Calculated properties

r2SCAN run on tetragonal Nb₁₅ScBa₅O₂₃F₂ (I4mm) finished: E_form = -2.75 eV per atom
r²SCAN+rVV10 run on tetragonal HfY₁₀CaON₁₁ (P4/mmm) finished: E_form = -2.13 eV per atom